## (110) YAg2Al surface (space group Fm-3m), 9.5 Å thick layer
HISS results
remark: doubtful: it includes the strain energy of another functional's geometry
surface energy: 1.19 J/m2

## (010) ordered Cd0.6Hg0.4S surface (space group Imm2), 10.3 Å thick layer
GGA-PBEsol results
surface energy: 0.25 J/m2

## (110) LiZrPtGa surface (space group F-43m), 6.7 Å thick layer
r2SCAN+rVV10 results
surface energy: 1.90 J/m2

## (10-10) Y2ZrIr3 surface (space group P63/mmc), 4.9 Å thick layer
r²SCAN results
surface energy: 1.87 J/m2

## (100) MnP-type rhodium monoarsenide surface, 14.1 Å thick layer
r²SCAN results
surface energy: 1.58 J/m2

## (100) RhPd3 surface (space group I4/mmm), 3.9 Å thick layer
GGA-PBEsol results
surface energy: 2.08 J/m2

## Sc3SiSe2 (space group C2/c), (010) surface, 17.2 Å film
r²SCAN results
surface energy: 1.55 J/m2

## (0001) Zr3N2 surface (space group R-3c), 5.2 Å thick layer
GGA-PBEsol results
surface energy: 2.61 J/m2

## (11-20) SrCuO6I surface (space group P312), 5.1 Å thick layer
HSE results
remark: doubtful: it includes the strain energy of another functional's geometry
surface energy: 1.07 J/m2

## (001) ScTiNi surface (space group Pnma), 7.3 Å thick layer
r2SCAN+rVV10 results
surface energy: 2.11 J/m2

## (11-20) SrMgPd2 surface (space group R-3m), 6.8 Å thick layer
r²SCAN results
surface energy: 0.94 J/m2

## Y4PdCu2Zn (space group R-3m), (11-20) surface, 7.3 Å film
SevenNet-l3i5 (machine-learned potential) results
surface energy: 0.75 J/m2

## (100) MgRuGa surface (space group Amm2), 10.5 Å thick layer
DFT-LDA results
remark: doubtful: it includes the strain energy of another functional's geometry
surface energy: 1.51 J/m2

## La3NiSi3 (space group Imm2), (010) surface, 6.5 Å film
DFT-LDA results
remark: doubtful: it includes the strain energy of another functional's geometry
surface energy: 1.50 J/m2

## (001) Ca2BN2F surface (space group Pnma), 5.0 Å thick layer
WC results
remark: doubtful: it includes the strain energy of another functional's geometry
surface energy: 1.33 J/m2

## (110) molybdenum diarsenide surface (space group C2/m), 12.1 Å thick layer
DFT-LDA results
remark: doubtful: it includes the strain energy of another functional's geometry
surface energy: 1.41 J/m2

## LaAuGaAl2 (space group Imm2), (100) surface, 6.5 Å film
DFT-LDA results
remark: doubtful: it includes the strain energy of another functional's geometry
surface energy: 1.37 J/m2

## monoclinic AlNbO4 (space group C2/m), (110) surface, 7.2 Å film
HSE results
surface energy: 0.77 J/m2

## CaAs2 (space group Pnma), (001) surface, 20.7 Å film
SevenNet-0 (machine-learned potential) results
surface energy: 0.51 J/m2

## (100) trinickel boride surface (space group Cmcm), 4.1 Å thick layer
DFT-LDA results
remark: doubtful: it includes the strain energy of another functional's geometry
surface energy: 3.21 J/m2

## (110) V2MoCr surface (space group P4/mmm), 6.3 Å thick layer
HSE results
remark: doubtful: it includes the strain energy of another functional's geometry
surface energy: 3.20 J/m2

## (101) MoSi2-type Au2Al surface (space group I4/mmm), 9.3 Å thick layer
HSE results
remark: doubtful: it includes the strain energy of another functional's geometry
surface energy: 1.24 J/m2

## (100) Ni4Al surface (space group Imma), 7.6 Å thick layer
PET-OMat-S (machine-learned potential) results
surface energy: 2.02 J/m2

## Ir3Co (space group Imm2), (100) surface, 6.7 Å film
GGA-PBEsol results
surface energy: 3.31 J/m2

## (010) Hf2NiGeSi surface (space group C2/m), 3.9 Å thick layer
r2SCAN+rVV10 results
remark: doubtful: it includes the strain energy of another functional's geometry
surface energy: 2.46 J/m2

## (110) Ag2Cu7 surface (space group I4/mmm), 5.8 Å thick layer
HSE results
remark: doubtful: it includes the strain energy of another functional's geometry
surface energy: 1.18 J/m2

## (100) ScAl2Si surface (space group I-4m2), 3.9 Å thick layer
HISS results
remark: doubtful: it includes the strain energy of another functional's geometry
surface energy: 1.31 J/m2

## TlFeBr3 (space group Pnma), (001) surface, 22.6 Å film
HSE results
surface energy: 0.08 J/m2

## (001) BaPt4Si4 surface (space group I4/m), 6.9 Å thick layer
GGA-PBEsol results
surface energy: 1.20 J/m2

## GeSiO4 (space group P-421m), (001) surface, 5.6 Å film
GGA-PBEsol results
surface energy: 1.21 J/m2

## (110) MgSc5Ir4 surface (space group P4/mmm), 8.9 Å thick layer
HSE results
remark: doubtful: it includes the strain energy of another functional's geometry
surface energy: 1.78 J/m2

## (10-10) MnSn surface (space group P6/mmm), 16.9 Å thick layer
r²SCAN results
surface energy: 0.90 J/m2